Formula  Symmetry  System  Method  Result
SrB<sub>2</sub>O<sub>4</sub>  Pbcn  -  r²SCAN  ΔH<sub>f</sub> -2.92 eV/atom
tetragonal InTe  -  (110) surface  RPBE  γ<sub>surf</sub> 0.00 J/m2